First-principles data

K3Sr2US6 (space group #12) / r2SCAN+rVV10 / single-crystal elastic constant C11 77.5 GPa / single-crystal elastic constant C12 23.9 GPa / single-crystal elastic constant C13 22.3 GPa / single-crystal elastic constant C22 77.2 GPa / single-crystal elastic constant C23 21.6 GPa / single-crystal elastic constant C33 59.3 GPa
ZrTa5Nb6 (space group Immm) / r²SCAN / dip position in the reflection spectrum 550 nm / reflectivity at the bottom of the spectral dip 43 %
YAg2GaS4 (space group #1) / HSE / theoretical bandgap 1.76 eV
MgPt7 (space group #225) / r²SCAN / absorption cross section per unit volume of a small sphere in water from 400 to 700 nm 16 μm²/μm³ / absorption cross section per unit volume of a small sphere in water from 700 to 1350 nm 1.9 μm²/μm³
C16H7CuN9 (space group #2) / r2SCAN+rVV10 / theoretical bandgap 1.01 eV
RbMnAuCl6 (space group #5) / r2SCAN+U+rVV10 / electron density-of-states effective mass 7.5 m0 / effective conduction band density of states (300 K) 5.2e+20 cm⁻³ / gap to the next-higher conduction band in the same spin channel 3.54 eV / energy separation to the opposite-spin conduction band minimum 0.01 eV / valence-band hole effective mass 26 m0 / density-of-states mass md* for holes 14 m0
Ag2AuZnGa (space group #11) / r²SCAN / average Bader volume of Ag 17.1 Å^3 / average Bader volume of Au 20.4 Å^3 / average Bader volume of Zn 13.1 Å^3 / average Bader volume of Ga 14.4 Å^3
Ca5Zn4Ga (space group #123) / r²SCAN / n(Zn 3d) per atom summed over filled states 10 / mean energy of the filled zinc 3d states measured from the Fermi level -7.15 eV / n(Ga 4s) per atom summed over filled states 1.7 / mean energy of the filled gallium 4s states measured from the Fermi level -5.83 eV / n(Ga 4p) per atom summed over filled states 3.0 / mean energy of the filled gallium 4p states measured from the Fermi level -1.40 eV
C15H15FN2O2 (space group #2) / r2SCAN+rVV10 / electron effective mass m* 13.00 m0
Zr6VAs2 (space group #189) / r²SCAN / largest sphere-integrated spin magnetic moment 0.72 Bohr magnetons
P2TeO7 (space group #2) / r²SCAN / effective mass of electrons at an angle of 3° to the crystallographic c axis 0.74 m0 / electron effective mass along an axis tilted 16 degrees from [1−10] 1.2 m0 / effective mass of conduction electrons along a direction inclined 24° to the reciprocal lattice vector a* 5.1 m0
ZrRhIn (space group #62) / r²SCAN / colour parameter L* 78 / a* value 0.00 / yellowness (b*) 2 / chroma C* 2
Sc4Zr3O12 (space group P-1) / r²SCAN / average Bader volume of Sc 8.5 Å^3 / average Bader volume of Zr 10.1 Å^3 / average Bader volume of O 13.2 Å^3
Sc2Rh4GeSi (space group #38) / r²SCAN / unscreened free-carrier plasma energy ħω_p 3.87 eV / unscreened plasma energy (minimum over polarisation directions) 3.59 eV / energy of the lowest plasmon mode 18.40 eV / αs (opaque sample) 49 % / VLT (10 nm film) 26 % / width of the hyperbolic frequency range 0.00 eV
Cs4Na2BiSb (space group P-6m2) / r2SCAN+rVV10 / electron mass m* in the basal (ab) plane 0.16 m0 / effective electron mass in the c direction 0.24 m0
Ge4Se3S (space group P-1) / r2SCAN+rVV10 / density-of-states mass md* for holes 1.3 m0 / Nv at 300 K 3.5e+19 cm⁻³ / VB1–VB2 splitting 0.59 eV
Sc3CuAl3Ge2 (space group P-62m) / r²SCAN / electric field gradient Vzz at Ge -7.03 ×10²¹ V/m² / EFG asymmetry (Ge) 0.00 / abs(CQ) for Ge 33.3 MHz / frequency of the uppermost Ge NQR line 5.55 MHz
TlInPaCl6 (space group #163) / r2SCAN+rVV10 / electron effective mass m* 32.00 m0
Ni17S18 (space group #166) / r²SCAN (remark: metallic, and in good metals electrons carry most of the heat) / B/G 2.68 / longitudinal wave speed cL 5.55 km/s / shear sound velocity 2.77 km/s / average sound velocity 3.11 km/s / Debye temperature 382 K / minimal lattice thermal conductivity (k_min) 1.1 W/m-K
TmAc3P2N6 (space group P-3m1) / r²SCAN (remark: 4f levels left out) / energy above the ground-state hull 0.0 meV atom⁻¹ / ρ 8.45 g cm⁻³ / formation energy E_f calculated with spin–orbit coupling (SOC) -1.448 eV/atom
La2Zn2Sn3 (space group #63) / r²SCAN / mean ε2 over 800–2500 nm (interband only, no Drude term) 40
BiFeO4 (space group #88) / r2SCAN+U shifted to the HSE06 gap / theoretical E_onset − Eg 0.04 eV / direct-transition absorption onset at α = 10 × 10⁴ cm⁻¹ 1.83 eV / direct absorption coefficient at 589 nm 15 per μm / limiting efficiency of a 0.5-micrometre-thick solar cell based on the direct absorption spectrum 29.8 %
La3NiIn11 (space group #123) / r²SCAN / width of the hyperbolic frequency range 0.00 eV / mean ε2 over 800–2500 nm (interband only, no Drude term) 47
Na3LiZr2O6 (space group #12) / r²SCAN / r2SCAN-calculated gap in the absence of spin-orbit effects 4.99 eV